Calculated properties

the gas-phase ion-pair formation e⁻ + (CF3)2C=CH2 → CF3C(CF2)CH2⁺ + F⁻ + e⁻, parent molecule: hexafluoroisobutene by PBE0-D3(BJ)//ωB97X-D3(BJ) (remark: not checked against measurements) => thermochemical reaction threshold ΔE(0 K) 9.61 eV
gaseous IBr⁻, doublet, anion of: iodine monobromide by ωB97X-D3(BJ) => Hirshfeld partial charge on iodine -0.47 e, Hirshfeld partial charge on bromine -0.53 e, Hirshfeld spin population ρ_spin(I) 0.58, Hirshfeld spin population ρ_spin(Br) 0.42
SiH3OC(CH3)(CHC(CH3)(O)) adsorbed on Si-terminated MnP-type RhSi(011) (axes b < a < c) by rev-vdW-DF2 (remark: this method missed its lab check; a lower, chelated state may have been missed) => ΔE_ads (negative for stable adsorption) -1.90 eV, formation energy referenced to gas-phase CH4, H2O, SiH4 and H2 3.25 eV
an isolated pair of neutral K and Y atoms, lowest electronic state found, relative to the separate atoms by scalar-relativistic MP2 (remark: not checked against measurements) => pair potential V(r) at r = 0.4 Å 2603.5 eV, pair potential V(r) at r = 0.45 Å 1846.5 eV, pair potential V(r) at r = 0.5 Å 1350.8 eV, pair potential V(r) at r = 0.6 Å 788.1 eV, pair potential V(r) at r = 0.7 Å 495.4 eV, pair potential V(r) at r = 0.8 Å 321.2 eV
gaseous SF3Br, name: bromotrifluorosulfur by ωB97M-V//ωB97X-D3(BJ) => S 3p character of the added electron's orbital in the geometry-optimised anion 58 %, Br 4p character of the added electron's orbital in the geometry-optimised anion 22 %, F 2p character of the added electron's orbital in the geometry-optimised anion 17 %, rms radius of the added electron's orbital at the anion equilibrium geometry 1.8 Å
m-HfO2 (100) slab in vacuum (P21/c, 6 cation layers), double-sided NH3 adsorption, 2 per side per 27 Å² cell by one-shot HSE06 on r²SCAN+rVV10 orbitals and geometries (remark: not checked against measurements; sensitive to the arrangement of H; the k-mesh can miss a band edge) => electron affinity from the bulk CBM, averaged over both surfaces -0.57 eV
the reaction AlCl2I* → AlClI* + Cl* on Al/Ni-terminated NiAl(110) by harmonic transition-state theory on rev-vdW-DF2 (remark: this method missed its lab check on barriers) => log₁₀(k_−1/s⁻¹), reverse step, per site with θ = 1 for each reacting adsorbate, T = 300 °C 10.7, log10 γ at 300 °C, γ = reaction probability per gas-surface collision 0.0
Mn at the Σ3 (112)[1-10] CTB in BCC Mo, taking the place of molybdenum atoms, 1.37 solute atoms per square nanometre by DFT (r2SCAN) (remark: the functionals differ on the solute's moment) => magnetic moment of the Mn solute 3.32 μ_B
NbN (space group #187), Ru diffusion via vacancies, on the Nb sublattice, in a pair with one Nb vacancy by DFT (r2SCAN) => QTAIM (Bader) net atomic charge of Ru at the saddle point 0.43 e, Ru magnetic moment at the saddle point 0.0 μ_B, relaxation volume at the saddle point -2.3 Å3, closest Ru-N contact in the saddle-point configuration 2.16 Å, closest Ru-Nb contact in the saddle-point configuration 2.66 Å
tetragonal P4mm BaTiO3(001) slab between two TiN(001) contacts held at the same potential, 17 cation planes thick, ending in BaO, rock-salt TiN strained to fit the film, abrupt single-domain model by spin-polarized r²SCAN+rVV10 on geometries relaxed without spin (remark: the same calculation in r2SCAN+rVV10 missed its lab check; the electrode is strained by up to 6.1%; carriers spilled into the film in r2SCAN+rVV10, so barriers and fields reflect a pinned band edge, not the interface; includes any change in the interface's bonding) => change in the interfacial barrier EC − EF on ferroelectric switching (P away from minus toward the electrode) -0.46 eV
tetragonal Hf0.5Zr0.5O2 in P42/nmc with non-compensating O vacancies at 3.12% of the O sites, zero external stress, random alloy modelled by one Hf16Zr16O62 SQS by r²SCAN+rVV10 (remark: this method missed its lab check) => tr(ε^S)/3 (static, relative) 59.6, lowest principal low-frequency permittivity at constant strain, electronic plus ionic 18.0, intermediate principal low-frequency dielectric constant at constant strain, ionic plus electronic 79.8, maximum principal static dielectric constant, strain-clamped 81.1
Hf adatom on free-standing 1L 1H-MoS2 with a MoS6 nanopore (one Mo and all six S bonded to it absent), adsorbed state, 74-atom supercell of the sheet by r²SCAN+rVV10 => HOMO energy relative to the vacuum level on the atom's side -5.77 eV, lowest unoccupied eigenvalue aligned to the electrostatic vacuum potential on the atom's side -5.63 eV